{"compound": "clean Pt(111)", "system": "ordered monolayer of the sulfonic acid C18H38O3S (R-SO3H → RSO3* + ½ H2, R = octadecyl), 5 × 10¹⁴ molecules/cm², 1 per cell", "method": "optB88-vdW on rev-vdW-DF2 geometries", "remark": "this kind of calculation missed its lab check; such changes were mostly too negative; noisy by about 0.05 eV; includes a rearrangement of the surface", "ΔWF upon coating [eV]": -2.36}
{"compound": "unfunctionalized AlN(10-10)", "system": "ordered monolayer of the thiol C6HF5S (R-SH → RS* + H*, R = pentafluorophenyl, H* on a surface anion), 3.24 × 10¹⁴ molecules/cm², 2 per cell", "method": "r2SCAN+rVV10 on rev-vdW-DF2 geometries", "remark": "this kind of calculation missed its lab check; such changes were mostly too negative", "ΔΦ (vacuum level shift, no band bending) [eV]": 0.61}
{"compound": "clean Co(0001)", "system": "ordered monolayer of the alcohol C10H5F17O (R-OH → RO* + ½ H2, R = 1H,1H,2H,2H-perfluorodecyl), 3.17 × 10¹⁴ molecules/cm², 1 per cell", "method": "BEEF-vdW on rev-vdW-DF2 geometries", "remark": "this kind of calculation missed its lab check; such changes were mostly too negative", "ΔWF upon coating [eV]": -0.46}
{"compound": "unfunctionalized NiAl(110)", "system": "ordered monolayer of the alcohol C8H18O (R-OH → RO* + ½ H2, R = octyl), 4.33 × 10¹⁴ molecules/cm², 1 per cell", "method": "BEEF-vdW on rev-vdW-DF2 geometries", "remark": "this kind of calculation missed its lab check; such changes were mostly too negative", "ΔWF upon coating [eV]": -1.86}
{"compound": "bare Cu(110)", "system": "ordered monolayer of the carboxylic acid C9H18O2 (R-COOH → RCOO* + ½ H2, R = octyl), 3.72 molecules per nm², 1 per cell", "method": "BEEF-vdW on rev-vdW-DF2 geometries", "remark": "this kind of calculation missed its lab check; such changes were mostly too negative; a thicker slab binds a little more weakly", "ΔWF upon coating [eV]": -0.13}
{"compound": "bare Re(0001)", "system": "ordered monolayer of the amine C18H39N (R-NH2 → RNH2*, R = octadecyl), 3.81 molecules per nm², 1 per cell", "method": "rev-vdW-DF2", "remark": "this kind of calculation missed its lab check; such changes were mostly too negative", "ΔWF upon coating [eV]": -2.65}
{"compound": "bare θ-TaN(0001), ending in Ta", "system": "ordered monolayer of the carboxylic acid C19H38O2 (R-COOH → RCOO* + ½ H2, R = octadecyl), 4.48 molecules per nm², 1 per cell", "method": "BEEF-vdW on rev-vdW-DF2 geometries", "remark": "this kind of calculation missed its lab check; such changes were mostly too negative; a carboxylate has bent over, and binds through its carbon too", "ΔWF upon coating [eV]": -2.27}
{"compound": "clean Ta(110)", "system": "ordered monolayer of C6H6O (R-OH → RO* + ½ H2, R = phenyl), 4.35 × 10¹⁴ molecules/cm², 2 per cell", "method": "optB88-vdW on rev-vdW-DF2 geometries", "remark": "this kind of calculation missed its lab check; such changes were mostly too negative; noisy by about 0.05 eV; a ring has leant over, and binds through its carbons", "ΔWF upon coating [eV]": -1.85}